Calculated properties

## LaAuGa6 [P4/mmm], biaxial ε∥ = -1%, (100) plane
r2SCAN+rVV10 results
electronic density of states near the Fermi level (within about 0.2 eV): 0.242 states/eV per atom

## PtMn [P4/mmm], biaxial ε∥ = +0.75%, (110) plane
PBEsol+DMFT results
largest paramagnetic-state d-shell local moment at long times: 3.950 μ_B
instantaneous d-shell moment (maximum over sites): 4.052 μ_B

## BaSrAgZn [R3m]
HSE06 results
computed bandgap energy: 0.00 eV

## VRuCuZn [F-43m]
PBEsol results
enthalpy of formation: -0.01 eV/atom

## CaYCuS3 [C2/m]
SG4 results
effective mass of electrons: 0.36 mₑ

## Cs2BaZn2Se4 [C2/m]
r2SCAN+D3(BJ) results
remark: doubtful: it includes the strain energy of another functional's geometry
enthalpy of formation: -1.40 eV/atom

## RhCu5 [Cmmm], +1.8% shear strain between [100] and [001]
PBEsol results
remark: without LO-TO splitting
maximum zone-center phonon frequency (no LO-TO splitting): 263 cm^-1

## ScAlO3 [P21/m]
r2SCAN+D3(BJ)-ATM results
lowest zone-centre optic mode frequency (negative when imaginary): 123.9 cm^-1
⟨ε∞⟩: 3.320
orientationally averaged refractive index in the long-wavelength limit: 1.822

## MgZrIrAl [F-43m]
PET-MAD-S 1.6 (machine-learned potential) results
lowest zone-centre optic mode frequency (negative when imaginary): 128.4 cm^-1

## ZrWIr6 [P-6m2], keeping the TaWIr6 lattice
r2SCAN results
intrinsic resistivity at 300 K: 10.0 μΩ-cm

## Y2RuAl [P4/mmm]
r2SCAN results
electronic density of states near the Fermi level (within about 0.2 eV): 0.485 states/eV per atom
mean magnitude of the group velocity on the Fermi surface: 5.227 10⁵ m/s
directionally averaged bare plasma frequency: 4.606 eV
in-plane Drude plasma frequency: 4.441 eV
free-carrier plasma energy in the c direction: 4.917 eV
directionally averaged resistivity–mean free path product: 15.15 10⁻¹⁶ Ω m²

## SrRh2P2 [I4/mmm], keeping the BaRh2P2 lattice
PBEsol results
remark: without LO-TO splitting
maximum zone-center phonon frequency (no LO-TO splitting): 369 cm^-1

## PtAg5 [P-6m2]
r2SCAN-L results
enthalpy of formation: -0.02 eV/atom

## InGa5P5Sb [P3m1], biaxial ε∥ = -1.2%, (0001) plane
PBEsol results
lowest zone-centre optic mode frequency (negative when imaginary): 34.01 cm^-1

## InAlGa2S6 [Cm]
MACE-MPA-0+D3(BJ) (machine-learned potential) results
volume per atom: 20.1 Å³ per atom

## Mn2Mo [Fmmm]
GAM results
remark: doubtful
electronic density of states near the Fermi level (within about 0.4 eV): 1.118 states/eV per atom
spin polarization near the Fermi level: -28.40 %
maximum spin magnetic moment on a single atom: 3.328 μ_B